DFT results

Formula & System & Method & Remark & Result \\
\hline
wurtzite CoO(0001) with 5.7 bridging OH per nm² (a model of cobalt's native oxide) & reaction Ru(tmm)(CO)3 → C7H5O3Ru* + H* (by C-H scission, and then H2O leaves to the gas; Ru(tmm)(CO)3 = tricarbonyl(trimethylenemethane)ruthenium) at a full inhibitor layer of acetylacetone (enol) (bound by Hacac + OH* → C5H7O2* + H2O; 2.8 per nm²), less one molecule per cell,, 1.40 nm² cell, gas at 10 Pa & transition-state theory on rev-vdW-DF2//r2SCAN+rVV10 & not checked against measurements; an unconfirmed saddle; other bonds change too; this method nearly closes the oxide's gap; with estimated vibrations & log₁₀ of the net reaction rate per surface site (s⁻¹) at 150 °C, side reactions ignored -5.5; log₁₀ of the net reaction rate per surface site (s⁻¹) at 250 °C, side reactions ignored -3.9; log₁₀ of the net reaction rate per surface site (s⁻¹) at 350 °C, side reactions ignored -2.9 \\
a-TiO2 with a surface OH coverage of 4.1 per nm² & reaction C4H12NSi* + H2 → C4H13NSi + H* at a full inhibitor layer of bis(dimethylamino)dimethylsilane (bound by SiMe2(NMe2)2 + H* → SiC4H12N* + C2H7N; 2.0 per nm²), surface cell area 1.46 nm², p = 10 Pa & transition-state theory on rev-vdW-DF2//r2SCAN+rVV10 & r2SCAN+rVV10 missed its lab check on layers' densities and losses; one patch of a glass that a learned potential made; the loss may only thin the layer; the saddle covers only part of the step; with estimated vibrations & log₁₀ of the net reaction rate per surface site (s⁻¹) at 150 °C, side reactions ignored -22.5; log₁₀ of the net reaction rate per surface site (s⁻¹) at 250 °C, side reactions ignored -17.9; log₁₀ of the net reaction rate per surface site (s⁻¹) at 350 °C, side reactions ignored -14.7; log₁₀ of the net reaction rate per surface site (s⁻¹) at 450 °C, side reactions ignored -12.4 \\
bare TiN(100) & reaction Mo(NtBu)2(NMe2)2 → Mo(NtBu)2(NMe2)* + NMe2* (Mo(NtBu)2(NMe2)2 = bis(tert-butylimido)bis(dimethylamido)molybdenum) at a full inhibitor layer of pyridine (bound by pyridine → C5H4N* + ½ H2; 4.5 per nm²), 1.78 nm² cell, gas at 10 Pa & transition-state theory on optB88-vdW//r2SCAN+rVV10 & not checked against measurements; a structure isn't fully relaxed; from a constrained structure, not a true saddle; the final products' energy is unknown; with estimated vibrations & log₁₀ of the net reaction rate per surface site (s⁻¹) at 150 °C, side reactions ignored -45.8; log₁₀ of the net reaction rate per surface site (s⁻¹) at 250 °C, side reactions ignored -38.5; log₁₀ of the net reaction rate per surface site (s⁻¹) at 350 °C, side reactions ignored -33.5 \\
a-SiO2 with a surface OH coverage of 4.1 per nm² & reaction O-H* + Hf(OtBu)4 → O-Hf(OtBu)3* + tBuOH (Hf(OtBu)4 = tetrakis(tert-butoxo)hafnium) at a full inhibitor layer of trimethoxy(propyl)silane (bound by Si(nPr)(OMe)3 + H* → SiC5H13O2* + CH4O; 2.8 per nm²), surface cell area 1.45 nm², p = 10 Pa & transition-state theory on optB88-vdW//r2SCAN+rVV10 & not checked against measurements; from a constrained structure, not a true saddle; one patch of a glass that a learned potential made; the final products' energy is unknown; the slab has a lower form; with estimated vibrations & log₁₀ of the net reaction rate per surface site (s⁻¹) at 150 °C, side reactions ignored -51.2; log₁₀ of the net reaction rate per surface site (s⁻¹) at 250 °C, side reactions ignored -43.0; log₁₀ of the net reaction rate per surface site (s⁻¹) at 350 °C, side reactions ignored -37.4 \\